r2SCAN+rVV10 predicts that AlN(10-10), with one NH2 on each top Al and one H on each top N, after adsorbing 2.2 HF per nm² (surface unit cell of 0.93 nm²) (remark: from a provisional projection) has a pre-modification mean ICOHP of the back bonds to N that survive, at surface Al that becomes bonded to 1 added F of -5.41 eV and an ICOHP_avg,after of retained Al–N back bonds for surface Al coordinated by 1 added F of -5.60 eV.